Within PBEsol ΔSCF on r2SCAN+rVV10 geometries, a C atom (bonded to 3 H and C) of intact adsorbed SiMe3(OEt) on clean (100) surface of TiN (coverage 0.86 per nm²) (remark: not checked against measurements; the hole is probably overscreened in this small cell) is found to have a core-level C 1s binding-energy shift (relative to C bonded to 3 H and C in gaseous SiMe3(OEt), after adding the adsorbate-free surface's work function) of -1.37 eV.

A C atom (bonded to 3 H and N; one of 10 alike) of intact adsorbed Ta(NMe2)5 on dimerized Si(100) (2×1) fully covered by OH/H pairs, one per dimer, with the OH groups in line along one side of the row (coverage 0.85 per nm²) was studied in r2SCAN ΔSCF on r2SCAN+rVV10 geometries (remark: not checked against measurements), where its core-level C 1s binding-energy shift (relative to C bonded to 3 H and N in gaseous Ta(NMe2)5) equals -0.88 eV, its initial-state part of the C 1s shift (relative to C bonded to 3 H and N in gaseous Ta(NMe2)5) equals 0.13 eV and its final-state (screening) part of the C 1s shift (relative to C bonded to 3 H and N in gaseous Ta(NMe2)5) equals -1.01 eV.